Computed values

* tetragonal LiCuBe [P4/nmm]: r2SCAN meta-GGA density 3.61 g/cm³, cohesive energy 3.13 eV/atom, states at Fermi level 0.30 per eV per atom
* orthorhombic KBaCo₄P₄ [Cmmm]: r2SCAN meta-GGA density 5.04 g/cm³, energy above competing phases -7 meV/atom, cohesive energy 4.26 eV/atom, states at Fermi level 0.43 per eV per atom
* rhombohedral Mg₂MnTiO₆ [R3]: DFT (PBE) density 4.03 g/cm³, energy above competing phases 16 meV/atom, cohesive energy 5.62 eV/atom
* orthorhombic TiAsTe [Immm]: DFT (PBE) density 6.77 g/cm³, energy above competing phases -23 meV/atom, cohesive energy 4.25 eV/atom, states at Fermi level 0.18 per eV per atom
* orthorhombic antimony tetroxide [Pna2₁]: r2SCAN+rVV10 density 6.62 g/cm³, cohesive energy 4.40 eV/atom; vs observed: density 6.64 g/cm³ (cervantite); SbO2 (phase not stated): cohesive energy 4.1853 eV per atom (0 K)
* cubic chromium monosilicide [Pm-3m], non-spin-polarized: DFT (PBE) density 5.63 g/cm³, cohesive energy 4.36 eV/atom, states at Fermi level 1.91 per eV per atom; vs observed: CrSi (B20, P213): density 5.38 g/cm³
* monoclinic Bi₂MnGaO₆ [Cm]: r2SCAN+U+rVV10 density 8.27 g/cm³, energy above competing phases 51 meV/atom
* tetragonal LiCr₂F₆ [P4₂/mnm]: r2SCAN meta-GGA density 3.69 g/cm³, energy above competing phases 24 meV/atom, cohesive energy 4.53 eV/atom